cyclo[C(CH2CH3)CH(O)CHCHCHCH](ads) on Ru(10-11) was studied in r2SCAN+rVV10//rev-vdW-DF2 (remark: the same calculation in rev-vdW-DF2 missed its lab check), where its E_form (ref. CH4(g), H2O(g), H2(g)) equals 5.88 eV.
The Ag_i defect in α-quartz silicon(IV) oxide [P3221] (total magnetic moment 1 μB for q = 0 and 0 μB for q = -1, metastable configuration at q = -1) was studied in r²SCAN (remark: one charge is never the lowest (negative U)), where its generalised configuration coordinate offset ΔQ between the 0 and -1 charge states equals 2.68 amu^½ Å and its max. atomic displacement, 0/-1 equals 0.25 Å.
Within GGA-PBEsol, the contact between (111)-oriented fcc Cu and (010)-oriented MnP-type PtSi (from bottom to top, interface supercell of 24:4 surface cells, strain no more than 1.2%, close-packed rows 8° off those of the crystal before) (remark: the same calculation in r2SCAN missed its lab check; an idealized interface) is found to have a Cu/PtSi work of adhesion, Cu lower and PtSi upper of 2.68 J/m2.
Within HSE06-D3(BJ)//r2SCAN+rVV10, the etch step *Ga + *NH2 + HBr(g) → *Ga-Br + NH3(g) (HBr turning NH2 into NH3) on GaN(10-10) with all top-layer Ga and N atoms singly terminated by NH2 and H, respectively (0.99 nm² surface cell) is found to have a calculated electronic band gap of the thin slab prior to the step, with surface states included of 3.57 eV, a slab HOMO energy vs. vacuum before the reaction step of -5.73 eV, a LUMO level of the slab before the etch step (E_vac = 0) of -2.15 eV, a calculated thin-slab band gap including surface states after the reaction step and removal of any gaseous product of 3.58 eV, an E_HOMO − E_vac of the slab (after the step, any gaseous product desorbed) of -6.19 eV and an E_LUMO of the reacted slab (E_vac = 0, any gas product removed) of -2.61 eV.
Be-doped polar orthorhombic Hf0.5Zr0.5O2 (Pca2₁) with Be on 3.12% of cation sites and charge-compensating vacancies on 1.56% of O sites (coherently strained (111) film, +2% biaxial, disorder represented by one Zr16Hf15BeO63 quasirandom cell, single ferroelectric domain, 1-axis long, 3-axis parallel to the fluorite-referenced polarization) was studied in LDA (remark: not checked against measurements), where its C11 equals 330 GPa, its C22 equals 384 GPa, its C33 equals 374 GPa, its C23 equals 123 GPa, its C13 equals 100 GPa and its C12 equals 127 GPa.
a single Au adatom on Pt(111) (unreacted with the surface) was studied in r2SCAN+rVV10 (remark: this method missed its lab check; the program warned about an electronic state), where its energy gain on adsorption of an isolated atom, E(slab) + E(free atom) − E(adatom/slab) equals 3.36 eV.
O_i in an m-HfO2(010) stack between TiN(001) electrodes with 7.5 O/nm² in excess (interface 2, outermost electrode plane, sheet density 9.4×10¹³ cm⁻²) was studied in GGA-PBEsol (remark: one site in one model; the defect moves or rebonds away from this site; includes a wider rearrangement of the stack; only its sign was checked against measurements), where its change in the barrier to electrons at the gate electrode (positive when the effective work function goes up) equals -0.01 eV.
Within HSE06 on r2SCAN+rVV10 geometries, Al0.83Sc0.17N (wurtzite, compensated vacancies, cation sites 2.08% vacant, N sites 2.08% vacant) (zero stress, single Al39Sc8N47 SQS, lowest-energy unconstrained switching path found, 48 f.u. reversed) is found to have a calculated energy band gap (at the transition state) of 2.2 eV.
Within scalar-relativistic Hartree-Fock, an isolated system of one neutral boron atom and one neutral tungsten atom (lowest-energy electronic solution found, vs. two non-interacting atoms) (remark: not checked against measurements; lacks spin-orbit coupling, which matters here) is found to have a two-body interaction energy at 1.3 Å separation of 10.46 eV, a two-body interaction energy at 1.4 Å separation of 6.393 eV, a two-body interaction energy at 1.5 Å separation of 3.720 eV, a two-body interaction energy at 1.6 Å separation of 2.076 eV and a two-body interaction energy at 1.8 Å separation of 0.027 eV.
Within rev-vdW-DF2, an ordered monolayer of the amine C8H19N (R-NH2 → RNH2*, R = octyl) on pristine m-HfO2(-111) (Γ = 4.58 molecules nm⁻², 2/cell) (remark: this kind of calculation missed its lab check) is found to have a film thickness from the topmost atom of the uncoated substrate to the topmost atom of the monolayer, ignoring hydrogen of 9.5 Å.
the gas-phase reaction ZnH(SMe) → Zn + MeSH was studied in ωB97M(2)//PBE0-D3(BJ) (remark: not checked against measurements), where its one-step enthalpy of the transition state relative to the reactants at 298 K equals 269.2 kJ mol⁻¹.
the gas-phase reaction BiH2(OEt) → BiH2(OH) + C2H4 was studied in PBE0-D3(BJ), where its imaginary frequency of the transition state (absolute value) equals 1135 1/cm, its interatomic distance between carbon and hydrogen in the transition state, for the bond that breaks equals 1.649 Å, its interatomic distance between oxygen and carbon in the transition state, for the bond that breaks equals 1.577 Å and its O···H separation in the TS structure for the nascent bond equals 1.096 Å.
WRh3 [P63/mmc] was studied in TASK (remark: not checked against measurements), where its ballistic conductance per unit area across the (0001) plane equals 0.789 ×10¹⁵ S/m², its ballistic conductance per unit area across the (10-10) plane equals 0.639 ×10¹⁵ S/m², its ballistic conductance per unit area across the (11-20) plane equals 0.630 ×10¹⁵ S/m², its ballistic conductance per unit area across the (10-11) plane equals 0.792 ×10¹⁵ S/m² and its orientation-averaged ballistic conductance per unit area equals 0.737 ×10¹⁵ S/m².
Within ωB97X-D3(BJ), gaseous OPh (name: phenoxyl radical) is found to have a Hirshfeld atomic charge of O of -0.24 e, a Hirshfeld charge of the C atom with no attached H of 0.08 e, a lowest net Hirshfeld charge on any CH fragment of 0.01 e, a Hirshfeld charge of the most positive CH group of 0.05 e, a Hirshfeld ρ_s(O) of 0.36 and a Hirshfeld ρ_spin(C not bonded to H) of 0.02.
Within RPBE//rev-vdW-DF2, Ru(acac)2(CO)2 adsorbed on Al-terminated RuAl(100) (acac: acetylacetonate) (remark: the same calculation in rev-vdW-DF2 missed its lab check) is found to have an adsorption energy E_ads (negative = bound) of -1.54 eV and a formation energy referenced to solid Ru and gas-phase CH4, H2O and H2 of 14.92 eV.
Within binary-encounter-Bethe (BEB) theory on Hartree-Fock orbitals with an ωB97M-V threshold, gaseous C2N2 (name: cyanogen) (remark: not checked against measurements) is found to have a total ionization cross section at an incident electron energy of 200 eV of 4.60 Å², a total ionization cross section at an incident electron energy of 500 eV of 2.82 Å² and a total ionization cross section at an incident electron energy of 1000 eV of 1.74 Å².
Within HSE, Lu2Pd2Pb [P4/mbm] (geometry optimized at the r²SCAN level) is found to have a ballistic conductance per unit area across the (001) plane of 0.540 ×10¹⁵ S/m², a ballistic conductance per unit area across the (100) plane of 0.400 ×10¹⁵ S/m², a ballistic conductance per unit area across the (110) plane of 0.389 ×10¹⁵ S/m², a ballistic conductance per unit area across the (101) plane of 0.568 ×10¹⁵ S/m² and a ballistic conductance per unit area across the (111) plane of 0.566 ×10¹⁵ S/m².
Within LAK ΔSCF on r2SCAN geometries, a random atom in a-In–Ga–Zn–O with cation ratio In:Ga:Zn = 5:1:6 (undefected) (remark: not checked against measurements; a learned potential made the glass) is found to have a mean O 1s binding-energy shift of the 5 sites coordinated by 1 In and 3 Zn, referenced to the mean for O in the defect-free film of 0.14 eV, an average Zn 2p chemical shift from the mean zinc binding energy in the defect-free film (8 sites) of -0.06 eV, a Zn 2p BE shift vs. the defect-free film's Zn mean (lowest of 8 sites) of -0.28 eV, a highest Zn 2p core-level shift among 8 sites, relative to the mean Zn 2p binding energy of the defect-free film of 0.37 eV, an intersite spread in the chemical shift of the Zn 2p photoelectron binding energy (1σ, 8 sites) of 0.21 eV and a Zn 2p BE shift vs. the defect-free film's Zn mean (average of the 5 sites with 4 O as bonded neighbors) of -0.05 eV.
Within r²SCAN, a-HfO2/a-InGaZn4O7 interface with a nearby oxygen vacancy (1.0 Å into the amorphous HfO2 from interface 1, total charge 0, reaction: the O vacancy + H2 → 2 H on its cations) (remark: one path at one site in one model; not checked against measurements) is found to have an initial-state energy relative to the isolated neutral site and gas-phase H2 of 0.40 eV, an energy of the transition state with respect to the neutral site plus free H2 of 0.47 eV and a final-state energy relative to the isolated neutral site and gas-phase H2 of -1.10 eV.
S at the coincidence-site interface joining Rh(111) to TiN(001) (solute coverage 1 atom per 1.00 nm², 16:11 coincidence cell, 4.3° rotation, TiN strained 2.4% and -0.8%) was studied in RPBE (remark: the same calculation in r2SCAN missed its lab check; an idealized interface, with no sites tried inside the TiN), where its ΔW_sep per solute atom (Rice-Wang), solute on the Rh fracture surface, negative for embrittlement equals -2.20 eV.
Within r2SCAN+rVV10, the reaction MoCl5 → MoCl4* + Cl* at a full inhibitor layer of iodoethane (bound by EtI → C2H4* + I* + ½ H2; 2.7 per nm²), less one molecule per cell, on clean W(110) surface (1.48 nm² supercell) (remark: not checked against measurements; the inhibitors move aside, over an unknown barrier; the reference layer relaxed to a lower form) is found to have an E(adsorbed products) − E(separated reactants) of -5.73 eV.
Within RPBE-D3//r2SCAN+rVV10, HfCp(NMe2)3 adsorbed on hydroxylated monoclinic ZrO2(-111), with 4.5 bridging OH per nm² (coverage 0.75 per nm², intact) (remark: not checked against measurements; at best metastable, as a reacted form is lower in r2SCAN+rVV10) is found to have an adsorption energy (negative if bound) of -1.07 eV.
Al(acac)Cl* dissociation to AlCl* and acac* on Al/Rh-terminated RhAl(110) (acac: acetylacetonate) was studied in harmonic transition-state theory on r2SCAN+rVV10//rev-vdW-DF2 (remark: the same calculation in rev-vdW-DF2 missed its lab check on barriers; no saddle was found on the path), where its log10 of the forward rate constant in s⁻¹ at 200 °C equals 3.4, its log10 of the forward rate constant in s⁻¹ at 300 °C equals 5.8, its log10 of the forward rate constant in s⁻¹ at 400 °C equals 7.3 and its common logarithm of the rate constant of the back reaction in s⁻¹ per site, at 300 °C and unit coverages equals 12.9.
A Zn atom (bonded to 4 O; 2.71 Å from the defect) at interstitial H (charge -1; as H on metal; nearest metals In at 1.8 Å, Ga at 2.6 Å, Zn at 2.7 Å, Zn at 2.7 Å and In at 2.7 Å) in amorphous In-Ga-Zn oxide (In:Ga:Zn = 2:1:1) was studied in r²SCAN (remark: such values missed their lab check; a learned potential made the glass; usually not the lowest form at this charge; includes a lasting rearrangement of the glass), where its ⁶⁷Zn NQCC (C_Q) equals 18.0 MHz and its quadrupolar asymmetry equals 0.61.